Simulation summary

Crystal & Symmetry & Method & Remark & ΔH$_{mix}$ relative to KMg$_4$Bi$_3$ (R$\bar{3}$m) and KZn$_4$Bi$_3$ (R$\bar{3}$m) [meV/atom] \\
\hline
KMgZn3Bi3 & R3m & PET-OMat-S (machine-learned potential) & doubtful: the cell and its end members may not have kept one structure & -6.218 \\